Calculated properties

| compound | theory | remark | result |
|---|---|---|---|
| CuRe gate electrode on a-ZrO2 | DFT (r2SCAN) | a learned potential made the glass; this method failed a lab check: effective work function on HfO₂ | effective gate work function φ_m,eff 4.164 eV |
| crystalline WN gate electrode on a-HfO2, with 4.5 interfacial O atoms per nm² | DFT (r2SCAN) | a learned potential made the glass; this method failed its lab check | effective gate work function φ_m,eff 4.780 eV |
| Pnma SrCaGe(001) on P63mc CdS(0001)A | r2SCAN+rVV10 with HSE06 band edges | - | valence-band offset (film minus the substrate) 1.97 eV; conduction-band offset (film minus the substrate) 0.64 eV |
| zircon-type ZrSiO4(110)/cubic CoO(100) | r2SCAN+rVV10 | - | interface separation energy 1.06 J/m^2; minimum distance across the interface d_min 2.06 Å; interface dipole potential step ΔV 0.78 eV |